Computed values

| formula | symmetry | case | functional | remark | result |
|---|---|---|---|---|---|
| ScGaN2 | R-3m, rhombohedral | (10-10) facet, film 3.6 angstroms in thickness | PBEsol | - | surface formation energy 1.79 J m-2 |
| NiCo2S4 | Fd-3m, cubic | As_S, 12.5% As-doped | PBEsol | - | length of lattice vector a 9.234 Å; mean dopant–neighbour distance over the 4 closest atoms 2.372 Å; relative variation of the volume per atom 1.204 % |
| RbKGeF6 | P3m1, trigonal | (11-20) facet, film 8.8 angstroms in thickness | HSE06@PBE | - | computed direct gap Eg,dir 7.531 eV |
| MoSeTe | P-3m1, trigonal | sheet, number of layers: 1 | PBE | doubtful | ionization potential 4.76 eV |
| Ta4NbC5 | C2/m, monoclinic | H_i (q = 0), 30 atoms per supercell, pure elements as reference | PET-OMat-S (machine-learned potential) | - | E_form 1.88 eV |
| RhCoAl2 | P4/mmm, tetragonal | (110) facet, film 8.3 angstroms in thickness | PET-OMat-S (machine-learned potential) | - | surface formation energy 1.90 J m-2 |
| AlGa3O6 | Pm, monoclinic | - | PBEsol | - | average high-frequency dielectric constant 4.071; orientationally averaged refractive index in the long-wavelength limit 2.018 |
| InAl3N4 | Cm | neutral Al vacancy (site 2 of 3), 32-atom cell | PBEsol | - | mean radial displacement of the defect's first coordination shell (positive outward) 0.281 Å; maximum displacement of a host atom from its unrelaxed position 0.343 Å |